Simulation summary

With DFT-r2SCAN, we obtain for Ce2OS2 in #14 a calculated band gap of 0.56 eV.
With DFT-HSE06, we obtain for forsterite (dimagnesium silicate) in #62 a calculated least direct gap of 6.70 eV. In experiments on it, the optical gap is 7.5 eV (forsterite, single crystal, onset of absorption, possibly excitonic, band gap may be higher, optical transmission).
With r2SCAN0, of the electrons alone, at long wavelengths, we obtain for lithium hexafluorotitanate (Li2TiF6) in #136 a birefringence of 0.020 and a refractive index of 1.492.
With Boltzmann equation in PET-OMat, on a structure that the potential relaxed and DFT didn't, we obtain for MoY3O6 in #206 (temperature: 300) (remark: without scattering by spins) a mean lattice thermal conductivity at 300 K by the Boltzmann equation in a learned potential of 14.03 W/(m K), a lattice thermal conductivity in its best direction at 300 K by the Boltzmann equation in a learned potential of 14.03 W/(m K), a lattice thermal conductivity in its worst direction at 300 K by the Boltzmann equation in a learned potential of 14.03 W/(m K), a ratio of the best direction's lattice thermal conductivity to the worst's at 300 K by the Boltzmann equation in a learned potential of 1.00, a mean lattice thermal conductivity with one isotope of each element at 300 K by the Boltzmann equation in a learned potential of 14.13 W/(m K) and a lattice thermal conductivity along a at 300 K by the Boltzmann equation in a learned potential of 14.03 W/(m K).